Compound, Case, Method, Remark, Thermodynamic threshold energy at 0 K [eV]
gas-phase DEA channel SnH3(NiPr2) + e⁻ → SnH3⁻ + NiPr2, -, PBE0-D3(BJ)//ωB97X-D3(BJ), not checked against measurements, 0.53
the gas-phase dissociative electron attachment e⁻ + AlCl2(dmp) → AlCl2⁻ + dmp, dmp: 3-dimethylaminopropyl, PBE0-D3(BJ)//ωB97X-D3(BJ), not checked against measurements, 2.37
the gas-phase ion-pair formation e⁻ + SiH3(NHMe) → SiH3⁻ + NHMe⁺ (rearranged) + e⁻, -, B2GP-PLYP-D3(BJ)//ωB97X-D3(BJ), not checked against measurements, 8.76
the gas-phase dissociative ionization e⁻ + NiCpF → NiCp⁺ + F + 2 e⁻, -, B2GP-PLYP-D3(BJ)//ωB97X-D3(BJ), not checked against measurements, 12.04
dissociative attachment process e + BH2(SiH3) → H + BH(SiH3)⁻ in the gas phase, -, ωB97M-V//ωB97X-D3(BJ), not checked against measurements, 3.32
dissociative attachment process e + IrClBr2 → Cl + IrBr2⁻ in the gas phase, -, ωB97M-V//ωB97X-D3(BJ), not checked against measurements, -0.76
dissociative attachment process e + PtF5 → F + PtF4⁻ in the gas phase, -, B2GP-PLYP-D3(BJ)//ωB97X-D3(BJ), not checked against measurements, -3.94
gas-phase reaction e + In(PH3) → PH3⁺ + In + 2e, -, ωB97M-V//ωB97X-D3(BJ), not checked against measurements, 9.86
gas-phase reaction e + Co(NO) → NO⁺ + Co + 2e, -, ωB97M-V//ωB97X-D3(BJ), not checked against measurements; the double hybrid and the other functionals disagree; a ground state's spin is unsure; spin-contaminated; lacks the spin-orbit correction, 10.60
gas-phase dissociative ionization e⁻ + InEtCl2 → InCl2 + C2H5⁺ + 2 e⁻, -, PBE0-D3(BJ)//ωB97X-D3(BJ), not checked against measurements, 10.53
gas-phase dissociative ionization e⁻ + ZnMe(nPr) → Zn(nPr)⁺ + CH3 + 2 e⁻, -, B2GP-PLYP-D3(BJ)//ωB97X-D3(BJ), not checked against measurements, 9.80
gas-phase electron-impact dissociative ionization e + ZrOBr → ZrBr⁺ + O + 2e, -, PBE0-D3(BJ)//ωB97X-D3(BJ), not checked against measurements, 14.21
gas-phase DEA channel SnH2(C2H4) + e⁻ → SnH2⁻ + C2H4, -, CCSD(T)//ωB97X-D3(BJ), not checked against measurements, -0.67
gas-phase electron-impact dissociative ionization Fe(CO)5 + e⁻ → CO⁺ + Fe(CO)4 + 2e⁻, -, B2GP-PLYP-D3(BJ)//ωB97X-D3(BJ), this method's mean absolute error is over its lab check's limit; the double hybrid and the other functionals disagree; a ground state's spin is unsure; spin-contaminated, 17.39
gas-phase dissociative electron attachment e⁻ + GeMe(NH2) → Ge(NH2)⁻ + CH3, -, r²SCAN-D4//ωB97X-D3(BJ), not checked against measurements, 2.19
gas-phase negative ion formation via e⁻ + WF5 → WF4 + F⁻, -, PBE0-D3(BJ)//ωB97X-D3(BJ), not checked against measurements, 1.47
gas-phase dissociative electron attachment e⁻ + Rh(NMe2) → Rh + NMe2⁻, -, CCSD(T)//ωB97X-D3(BJ), not checked against measurements; a ground state's spin is unsure; an atom's spin-orbit lowering may be too small, 1.75
gas-phase dissociative ionization e⁻ + AlCl2(dmae) → AlCl2 + dmae⁺ (rearranged) + 2 e⁻, dmae: 2-dimethylaminoethoxo, PBE0-D3(BJ)//ωB97X-D3(BJ), not checked against measurements, 10.85
the gas-phase dissociative electron attachment e⁻ + SiCl2(OiPr) → SiCl2 + OiPr⁻, -, PBE0-D3(BJ)//ωB97X-D3(BJ), not checked against measurements, 1.49
gas-phase dissociative ionization e⁻ + Zr(NEt2)2 → Zr(NEt2)⁺ (rearranged) + NEt2 + 2 e⁻, -, r²SCAN-D4//ωB97X-D3(BJ), not checked against measurements; a ground state's spin is unsure, 9.12
dissociative attachment process e + NbO(NH2)3 → O + Nb(NH2)3⁻ in the gas phase, -, ωB97M-V//ωB97X-D3(BJ), not checked against measurements; a structure keeps a stray imaginary mode; a ground state's spin is unsure, 7.68
gas-phase electron-impact dissociative ionization Rh(O2CH) + e⁻ → O2CH⁺ (rearranged) + Rh + 2e⁻, -, B2GP-PLYP-D3(BJ)//ωB97X-D3(BJ), not checked against measurements; a ground state's spin is unsure; an atom's spin-orbit lowering may be too small, 11.17
the gas-phase dissociative electron attachment e⁻ + GaCl(NMe2) → GaCl⁻ + NMe2, -, ωB97M-V//ωB97X-D3(BJ), not checked against measurements, 0.58
gas-phase dissociative electron attachment e⁻ + Ti(OiPr)4 → Ti(OiPr)3 + OiPr⁻, -, ωB97M-V//ωB97X-D3(BJ), not checked against measurements, 2.30
the gas-phase dissociative ionization e⁻ + CoCl2(OMe2) → CoCl2⁺ + Me2O + 2 e⁻, -, ωB97M-V//ωB97X-D3(BJ), not checked against measurements, 11.70
gas-phase DEA channel RuF2(OH) + e⁻ → RuF2⁻ + OH, -, ωB97M-V//ωB97X-D3(BJ), not checked against measurements, 0.39
gas-phase dissociative ionization e⁻ + InMe(CF3) → InMe + CF3⁺ + 2 e⁻, -, r²SCAN-D4//ωB97X-D3(BJ), not checked against measurements, 10.31
gas-phase dissociative electron attachment e⁻ + MnCp → Mn + Cp⁻, -, PBE0-D3(BJ)//ωB97X-D3(BJ), not checked against measurements, 0.86
dissociative attachment process e + WHCl5 → H + WCl5⁻ in the gas phase, -, B2GP-PLYP-D3(BJ)//ωB97X-D3(BJ), not checked against measurements, -1.94
the gas-phase dissociative electron attachment e⁻ + AgCl(N2) → Ag(N2)⁻ + Cl, -, CCSD(T)//ωB97X-D3(BJ), not checked against measurements, 2.36
the gas-phase dissociative ionization e⁻ + MoCl4(PMe3)2 → MoCl4(PMe3)⁺ + PMe3 + 2 e⁻, -, PBE0-D3(BJ)//ωB97X-D3(BJ), not checked against measurements, 9.35
gas-phase electron-impact dissociative ionization e + OsO2Cl2 → OsO2Cl⁺ + Cl + 2e, -, r²SCAN-D4//ωB97X-D3(BJ), not checked against measurements, 12.40